Ba3SrBi2S (Immm)
functional: LDA
remark: doubtful: the cell and its end members may not have kept one structure
ΔE_mix vs. I4/mmm Sr4Bi2S and I4/mmm Ba4Bi2S: -30.64 meV atom⁻¹